LAK on r2SCAN geometries predicts that a Ga atom (bonded to 4 O; 3.00 Å from the defect) at an O vacancy (charge +2; the missing O was bonded to 1 Ga and 2 Zn; nearest metals Ga at 2.0 Å, Ga at 3.0 Å, Zn at 3.0 Å, Zn at 3.0 Å and Ga at 3.1 Å) in a-InGaZnO₄ (cooling rate 270 K/ps) (remark: such values missed their lab check; a learned potential made the glass; includes a lasting rearrangement of the glass) has a ⁷¹Ga quadrupolar coupling constant C_Q of 16.7 MHz.